DFT results

At the DFT-r2SCAN level, a (100)-oriented Cu2 La1 P2 surface [No. 139] (film thickness 7.7 Å) shows an average distance from each atom to its closest neighbor of 2.426 Å, a vertical distance between the film's topmost and bottommost nuclei of 6.185 Å and a separation of the closest pair of atoms of 2.217 Å.
According to DFT-HSE06, the (001) facet of CrSbS3 (chromium antimony trisulfide) [No. 62] (film thickness 18.8 Å) has an average distance from each atom to its closest neighbor of 2.428 Å, a vertical distance between the film's topmost and bottommost nuclei of 18.50 Å and a separation of the closest pair of atoms of 2.347 Å.
According to DFT-r2SCAN, a (100)-oriented Ag2 In1 Sr2 surface [No. 15] (film thickness 15.4 Å) has an average distance from each atom to its closest neighbor of 2.997 Å, a vertical distance between the film's topmost and bottommost nuclei of 13.52 Å and a separation of the closest pair of atoms of 2.822 Å.
According to DFT-r2SCAN, a (0001)-oriented Mg3 Y1 Zn3 surface [No. 176] (film thickness 11.4 Å) has an average distance from each atom to its closest neighbor of 2.751 Å, a vertical distance between the film's topmost and bottommost nuclei of 9.562 Å and a separation of the closest pair of atoms of 2.692 Å.
According to DFT-PBEsol, a (100)-oriented Ge2 Mn1 Rh1 Sr1 surface [No. 119] (film thickness 6.2 Å) has an average distance from each atom to its closest neighbor of 2.568 Å, a vertical distance between the film's topmost and bottommost nuclei of 4.385 Å and a separation of the closest pair of atoms of 2.378 Å.
According to DFT-r2SCAN, the (110) surface of Ti2Nb2CN3 [P4mm] (4.3 Å film) has an average distance from each atom to its closest neighbor of 2.078 Å, a vertical distance between the film's topmost and bottommost nuclei of 2.579 Å and a separation of the closest pair of atoms of 2.004 Å.
At the DFT-r2SCAN level, a (100)-oriented Ce1 Os1 Si3 surface [No. 107] (film thickness 10.4 Å) shows an average distance from each atom to its closest neighbor of 2.485 Å, a vertical distance between the film's topmost and bottommost nuclei of 8.471 Å and a separation of the closest pair of atoms of 2.292 Å.
According to DFT-r2SCAN, a (110)-oriented Cu1 Ti1 Zr2 surface [No. 123] (film thickness 10.8 Å) has an average distance from each atom to its closest neighbor of 2.776 Å, a vertical distance between the film's topmost and bottommost nuclei of 8.839 Å and a separation of the closest pair of atoms of 2.706 Å.
At the DFT-r2SCAN level, a (0001)-oriented Al2 Hf1 Sc4 surface [No. 166] (film thickness 7.3 Å) shows an average distance from each atom to its closest neighbor of 2.879 Å, a vertical distance between the film's topmost and bottommost nuclei of 5.933 Å and a separation of the closest pair of atoms of 2.813 Å.
According to DFT-r2SCAN, the (11-20) surface of ZrTiAs2 [R3m] (3.7 Å film) has an average distance from each atom to its closest neighbor of 2.543 Å, a vertical distance between the film's topmost and bottommost nuclei of 2.319 Å and a separation of the closest pair of atoms of 2.532 Å.
According to DFT-r2SCAN, the (11-20) surface of CsIF6 [R-3] (16.2 Å film) has an average distance from each atom to its closest neighbor of 2.100 Å, a vertical distance between the film's topmost and bottommost nuclei of 14.17 Å and a separation of the closest pair of atoms of 1.894 Å.
According to DFT-HSE06, a (010)-oriented In1 P1 Rb1 surface [No. 12] (film thickness 4.2 Å) has an average distance from each atom to its closest neighbor of 2.753 Å, a vertical distance between the film's topmost and bottommost nuclei of 3.384 Å and a separation of the closest pair of atoms of 2.492 Å.